First-principles data

Task: estimate the DFT-r2SCAN result for phosphorus substituting for aluminum at the Σ9 (221)[11̄0] symmetric tilt grain boundary in CsCl-type RuAl (replacing aluminum 2.6 Å from the grain-boundary plane, one solute atom for every 0.80 nm²) (remark: not checked against measurements).
Answer: solute binding energy relative to a substitutional site in bulk RuAl, negative if bound -0.37 eV